Calculated properties

formula & system & theory & remark & result \\
\hline
centrosymmetric orthorhombic (Pbcn) HfO$_2$ with Ti dopants on 6.25% of the metal sites & in-plane lattice fixed to the polar phase's (001) plane at -2% biaxial strain, most stable orientation of this phase, one Hf$_{30}$Ti$_2$O$_{64}$ special quasirandom structure & r²SCAN+rVV10 & - & Ti effective coordination number 5.6; d$_{mean}$(Ti), bond length 1.963 Å; Hf effective coordination number 5.8; d$_{mean}$(Hf), bond length 2.075 Å; O effective coordination number 2.9; d$_{mean}$(O), bond length 2.066 Å \\
polar orthorhombic (Pca21) Hf0.5Zr0.5O2 with Ti on 6.25% of the cation sites & clamped to the polar phase's (001) plane at -1% biaxial strain, in its own lowest orientation, one quasi-random Hf15Zr15Ti2O64 cell & r²SCAN+rVV10 & - & Ti effective coordination number 6.2; d$_{mean}$(Ti), bond length 2.022 Å; Hf effective coordination number 6.8; d$_{mean}$(Hf), bond length 2.123 Å; Zr effective coordination number 6.8; d$_{mean}$(Zr), bond length 2.135 Å \\
rutile TiO2 with 2 Al for Ti and 1 O vacancy in 8 formula units & lowest arrangement found, (110) film at 0% biaxial strain, space group Cm & r²SCAN+rVV10 & not checked against measurements & effective coordination number (ECoN) of Ti 5.4; maximum Ti displacement from the ideal position 0.44 Å; maximum O displacement from the ideal position 0.28 Å \\
Pca2₁ ZrO$_2$ with 6.25% Ti on the cation sites & (111) film, ε$_{xx}$ = ε$_{yy}$ = -1%, single SQS cell (Zr$_{30}$Ti$_2$O$_{64}$) & r²SCAN+rVV10 & - & Ti effective coordination number 6.0; d$_{mean}$(Ti), bond length 2.018 Å; Zr effective coordination number 6.8; d$_{mean}$(Zr), bond length 2.137 Å; O effective coordination number 3.4; d$_{mean}$(O), bond length 2.126 Å \\